DFT results

NiPt₆Al (space group Fm3̄m); r²SCAN; highest magnetic moment on any atom: 1.21 μ_B; magnetization: 0.19 T; magnitude of the spin polarization at the Fermi level: 3 %; FM stabilisation energy against the most favourable competing order: 11 meV per magnetic atom